{"compound": "reaction Al(iPr-amd)I2* → Al(iPr-amd)I* + I* on Al/Cu-terminated θ-CuAl2(101)", "system": "iPr-amd: N,N'-diisopropylacetamidinate", "method": "rev-vdW-DF2", "dTS(Al-I), breaking bond [angstrom]": 3.15, "abs(ν_imag) at the TS, rigid slab [cm^-1]": 21, "q_ads(TS), net Bader charge [e]": -0.39, "zero-point energy contribution to the forward activation barrier [eV]": -0.01}